{"formula": "gaseous WF5(NEtMe)", "case": "name: (ethylmethylamido)pentafluorotungsten", "xc": "G0W0@ωB97X-D3(BJ)//ωB97X-D3(BJ)", "remark": "not checked against measurements", "E_B of occupied level 1 (numbered from the HOMO, degenerate levels grouped) [eV]": 10.4, "E_B of occupied level 2 (numbered from the HOMO, degenerate levels grouped) [eV]": 12.8, "E_B of occupied level 3 (numbered from the HOMO, degenerate levels grouped) [eV]": 13.6, "E_B of occupied level 4 (numbered from the HOMO, degenerate levels grouped) [eV]": 14.1, "E_B of occupied level 5 (numbered from the HOMO, degenerate levels grouped) [eV]": 14.1, "E_B of occupied level 6 (numbered from the HOMO, degenerate levels grouped) [eV]": 14.4}
{"formula": "aluminum nitride (AlN)", "case": "Hf_Al-V_N associate, charge +1, spin 1/2, about Cs symmetry, nucleus: Al with 3 N at 1.86 to 1.89 Å, 2.98 Å from the atom with the most spin", "xc": "r2SCAN on HSE06 geometries", "remark": "the isotropic part lacks core polarization", "²⁷Al Fermi contact coupling A_iso [MHz]": -35.1, "²⁷Al anisotropic hyperfine constant b (A∥ = a + 2b) [MHz]": -2.33}
{"formula": "reaction MoH2(EtCp)2* → MoH(EtCp)2* + H* on Mo(110) precovered with 9.1 NH per nm²", "case": "simulation cell of 1.75 nm² in the surface plane", "xc": "rev-vdW-DF2", "remark": "the layer has a lower arrangement that the search missed; the barrier may be far too high, as the path may not begin at the reactant's lowest pose", "TS Mo···H distance (bond cleavage) [Å]": 2.15, "transition-state imaginary-mode wavenumber with immobile slab atoms, sign dropped [cm⁻¹]": 516, "net Bader charge of the adsorbate at the transition state [e]": -1.61, "ΔZPE‡ (forward) [eV]": -0.05}
{"formula": "BN", "sg": "F-43m", "case": "beryllium on the boron site at the undissociated screw dislocation, 1/2⟨110⟩ Burgers vector, ⟨110⟩ line direction, most stable core configuration found, defect spacing 10.2 Å along the line", "xc": "HSE06 on r2SCAN geometries", "remark": "the same calculation in r2SCAN missed its lab check in Si", "defect–dislocation interaction energy at defect charge q = -1, with attraction counted as positive [eV]": 0.72}